Simulation summary

TiCaLi2O4 in I-42m
functional: r²SCAN
average Bader charge of Li: 0.89 e
average Bader charge of Ca: 1.59 e
average Bader charge of Ti: 2.20 e
average Bader charge of O: -1.39 e